Computed values

crystal & symmetry & case & theory & remark & result \\
\hline
amorphous Si3N4 with 4.3 NH2 and 4.3 NH per nm² & - & reaction NH2* + APTES → C9H22NO3Si* + NH3 (APTES = (3-aminopropyl)triethoxysilane), 1.16 nm² cell & optB88-vdW//r2SCAN+rVV10 & not checked against measurements; its edge-sharing tetrahedra may be unusually reactive; one patch of a glass that a learned potential made; the slab has a lower form & reaction energy from the separated reactants to the adsorbed products -1.51 eV; ΔE, separated reactants → separated products -1.00 eV; ΔE$_{des}$ (gaseous product) 0.52 eV \\
clean 2×1-reconstructed Si(001) surface with one P atom at the nearest like surface site to which the reaction site is not bonded & - & reaction BH3(g) → BH2* + H* (dissociative adsorption) at the two atoms of one dimer (bare Si and bare Si), 2.36 nm² simulation cell & r2SCAN+rVV10 & - & R(B-Si) in the transition-state geometry, new bond 1.98 Å; R(H-Si) in the transition-state geometry, new bond 1.53 Å; d(B–H) at the TS (bond cleaved) 1.89 Å; lower bound on ν$_{imag}$ at the transition state 297 cm-1 \\
reaction Rh(EtCp)(CO)2* + O* → Rh(cyclo[C(CHCH3)CHCHCHCH])(CO)2* + OH* on Rh(111) & - & - & harmonic transition-state theory on optB88-vdW//rev-vdW-DF2 & the same calculation in rev-vdW-DF2 missed its lab check on barriers; a ligand is bound by another atom than usual; the barrier may be too low, as DFT didn't follow the whole path & log10 of the reverse reaction rate per site in s⁻¹ at unit coverages and 300 °C 3.3 \\
Mo substituted at the Zr position in non-crystalline Zr$_{41}$Si$_{11}$N$_{48}$ & - & mean of the per-site values & r2SCAN & not checked against measurements; a learned potential made the glass & E$_{sub}$ (vs. bulk Mo and bulk Zr) 3.03 eV \\
barium-doped tetragonal Hf$_{0.5}$Zr$_{0.5}$O$_{2}$ (space group P42/nmc) with Ba on 3.12% of its cation sites and compensating vacancies on 1.56% of its O sites & - & coherent with the (001) plane of the polar phase at -2% biaxial strain, in its own most stable orientation, one SQS supercell (Zr$_{16}$Hf$_{15}$BaO$_{63}$) & LDA & not checked against measurements; the tetragonal cell is distorted, and is tetragonal only on average & calculated energy band gap (counting any defect levels) 3.76 eV \\
pair of neutral Cd and Hf atoms in vacuum & - & lowest-lying state found, central collision (b = 0), energy in the centre-of-mass frame & scalar-relativistic ωB97M-V & not checked against measurements & closest-approach distance at 300 eV 0.963 Å; closest-approach distance at 1000 eV 0.727 Å; closest-approach distance at 3000 eV 0.535 Å \\
single V atom on suspended 1H-MoS$_{2}$ monolayer with a 21.8° 5-7 tilt grain boundary having Mo-Mo bonds & - & - & r2SCAN+rVV10 & not checked against measurements; leaving the opening costs more & E$_{b}$ for penetration through the sheet, from the landing site 0.67 eV \\
neutral complex [Au(CH$_{2}$N$_{5}$)(H$_{2}$O)] in water & - & linear, singlet, ligand bound by 1 ring N; ligand, in any protonation state: 5-aminotetrazolate & B3LYP-D4/C-PCM with no outer waters & - & O–H bond length for the most positively charged H 0.974 Å; zero-point energy correction 204.8 kJ mol⁻¹; coordination number of gold 2 \\
pristine InP(110) after adsorption of 4.1 HBr/nm² & - & removal of one surface atom as InBr(g), in-plane supercell area: 1.47 nm2 & rev-vdW-DF2//r2SCAN+rVV10 & not checked against measurements; an upper bound & lowest-energy removal cost among the sites examined, any ligands taken off the surface 2.77 eV \\
the aqueous cleavage of the Si-O bond of SiF3-OSiH3 (a cluster model of SiO2) by F⁻ with NH4⁺ & - & 3 further explicit waters, etchant at 1 mol/L, its parts already together, associative path & ωB97M-V/SMD//B3LYP-D4 & this method missed its lab check & reactant-complex free energy at 25 °C, referenced to the free reactants 31.3 kJ mol⁻¹; free energy of intermediate 1 (adduct) at 25 °C with respect to the separated reactants -29.5 kJ mol⁻¹; ΔG$_{TS2}$ relative to the free reactants (Si-O bond forming, T = 25 °C) -13.7 kJ mol⁻¹; G$_{rel}$ of intermediate 2 (adduct, 25 °C, reference: reactants at infinite separation) -27.7 kJ mol⁻¹; G$_{rel}$ of the 3rd TS (3 H transfers, T = 25 °C, separated reactants as reference) 6.9 kJ mol⁻¹; Gibbs free energy of the third intermediate (adduct) relative to the separated reactants at 25 °C -6.4 kJ mol⁻¹ \\
aqueous Si-Ge scission with HF$_{2}$⁻ as the etching species (Si(OH)$_{3}$-GeH$_{3}$ cluster for SiGe) & - & 3 additional explicit water molecules, 1 M etchant, associative mechanism & ωB97M-V/SMD//B3LYP-D4 & this method missed its lab check; the change with temperature is unreliable; ωB97M-V's barriers for Ge and SiGe are far above those from measured etch rates & Gibbs energy of activation at 80 °C taken as the largest increase from the reactants or any preceding minimum 50.7 kJ mol⁻¹; log₁₀(k$_{TST}$/s⁻¹) per bond (80 °C, [etchant] = 1 M) 5.4 \\
adsorbate-free MgO(100) & - & etch step CH2F2(g) → CH2F (on 1 Mg and 1 O) + F (on 1 Mg) (CH2F2 breaking its C-F bond), lateral cell size: 1.41 nm² & r2SCAN+rVV10 & not checked against measurements & initial-state adsorption energy E$_{ad}$ (negative for binding) -0.45 eV; reaction energy ΔE$_{r}$ (product relative to isolated reactants) -0.66 eV \\
niobium arsenide & I4$_{1}$md & unsupported (100) film with a thickness of 0.69 nm, made, thickness 4 ML, temperature 300 K, current direction [010] & RPBE on rescaled r2SCAN geometries & not checked against measurements; a slightly lower magnetic state may exist & width-normalized ballistic conductance at ΔE$_{F}$ = -0.2 eV 3.50 G₀/nm; width-normalized ballistic conductance at ΔE$_{F}$ = -0.1 eV 4.24 G₀/nm; width-normalized ballistic conductance at ΔE$_{F}$ = +0.1 eV 2.93 G₀/nm; width-normalized ballistic conductance at ΔE$_{F}$ = +0.2 eV 3.13 G₀/nm \\
clean Ru(0001) & - & reaction Hf(OtBu)4 → Hf(OtBu)3* + OtBu* (Hf(OtBu)4 = tetrakis(tert-butoxo)hafnium) at a full inhibitor layer of acetylacetone (enol) (bound by Hacac → C5H7O2* + ½ H2; 2.5 per nm²), less one molecule per cell,, 1.57 nm² surface unit cell, gas-phase pressure of 10 Pa & transition-state theory on r2SCAN+rVV10 & not checked against measurements; from a constrained structure, not a true saddle; the product can fall back, so it assumes a further step that takes 1 s; with estimated vibrations & log10 of the site-normalised net rate (s⁻¹) at 150 °C, parallel reactions not considered -8.6; log10 of the site-normalised net rate (s⁻¹) at 250 °C, parallel reactions not considered -10.4; log10 of the site-normalised net rate (s⁻¹) at 350 °C, parallel reactions not considered -11.5 \\
wurtzite AlN & P63mc & N on Al's site, charge +3, spin 1/2, about Cs symmetry, nucleus: N with 4 Al at 1.86 to 1.91 Å, 2.9 Å from the atom with the most spin, mean of 2 alike & HSE06 & - & ¹⁴N A-tensor eigenvalue of smallest magnitude 1.30 MHz; nitrogen-14 hyperfine interaction tensor eigenvalue with the middle absolute value 1.31 MHz; ¹⁴N HFC tensor principal value of greatest magnitude 8.12 MHz; core contribution to A$_{iso}$(¹⁴N) -2.09 MHz \\
gas-phase dissociation W(tBu)Cl5 → W(tBu)Cl4 + Cl & - & - & ωB97M-V//ωB97X-D3(BJ) & not checked against measurements & BDE at 0 K 1.70 eV \\
NO adsorbed on bare CoSi2(111), ending in a Si-Co-Si trilayer & - & coverage 0.91 per nm², intact & RPBE & - & shortest interfacial N-Co bond, adsorbate N to substrate Co 1.97 Å \\
amorphous WO$_{3}$ with an OH density of 4.1 nm⁻², as a model of native W oxide & - & reaction Mo(NtBu)2(NMe2)2 → Mo(NtBu)2(NMe2)* + NMe2* (Mo(NtBu)2(NMe2)2 = bis(tert-butylimido)bis(dimethylamido)molybdenum), 1.46 nm² periodic slab model & r2SCAN+rVV10 & not checked against measurements; one patch of a glass that a learned potential made & reaction energy from the separated reactants to the adsorbed products -1.42 eV \\
amorphous HfO$_{2}$ surface bearing 6.7 OH groups per nm² & - & reaction HfCl4 → HfCl3* + Cl* at a full inhibitor layer of butylamine (bound by BuNH2 + OH* → C4H10N* + H2O; 4.2 per nm²), 1.19 nm² surface unit cell, gas-phase pressure of 10 Pa & transition-state theory on rev-vdW-DF2//r2SCAN+rVV10 & not checked against measurements; from a constrained structure, not a true saddle; one patch of a glass that a learned potential made; other bonds change too; with estimated vibrations & lg(k$_{rev}$/s⁻¹), T = 250 °C 7.6; log10 of the forward turnover frequency in s⁻¹ at 250 °C, neglecting the reverse reaction 4.1 \\
Mn at the (114)[1$\bar{1}$0] Σ9 STGB of bcc Mo & - & on Mo sites, solute coverage 2.37 atoms/nm² & LDA + Landauer transport & the same calculation in r2SCAN missed its lab check on pure metals' clean boundaries; what a magnetic solute adds depends strongly on the functional; the functionals differ on the solute's moment; may not be converged; its magnetic state is unsure & increase in resistance-area product over the clean boundary -0.010 fΩ m²; resistance–area product (RA) 0.816 fΩ m²; mean reflection coefficient for electrons 51.1 %; area-normalised Landauer conductance, G/A 0.6269 ×10¹⁵ S/m² \\
pentatitanium trisilicide & P6$_{3}$/mcm & bound O–vacancy pair, with the vacancy on the Ti site,, the lowest of the inequivalent Ti sites, O next to 5 Ti, including the vacancy's formation, O taken from H2O with release of H2, removed Ti referred to the pure element & PBEsol on rescaled r2SCAN geometries & not checked against measurements; a site further from the vacancy may bind it more & energy of solution ΔE$_{sol}$ (ZPE not included) 0.56 eV; solution energy including r2SCAN zero-point energy 0.33 eV \\
Al$_{3}$Ni & Pnma & random distribution of Ni on the Al sublattice, 8% of Al sites, equivalent to 6.2 per 100 total lattice sites & PBEsol & the lattice partly rebuilt itself on relaxing; a cell changed shape, which a film might not allow & typical spacing from one nickel atom to the closest other nickel atom 2.61 Å; typical distance d(Ni–Al) to the closest Al atom 2.38 Å; typical spacing from one aluminum atom to the closest other aluminum atom 2.68 Å \\
gaseous SeO2Cl2 & - & name: dichlorodioxoselenium & CCSD(T)//ωB97X-D3(BJ) & - & adiabatic electron affinity 3.46 eV \\
C$_{2}$H$_{6}$ on hydroxylated wz-ZnO(10$\bar{1}$0) (3.0 terminal OH, 3.0 bridging OH, 3.0 H$_{2}$O per nm²) & - & not dissociated, surface concentration 0.75E14 cm-2 & rev-vdW-DF2//r2SCAN+rVV10 & not checked against measurements & adsorption energy, negative when adsorption is favourable -0.21 eV \\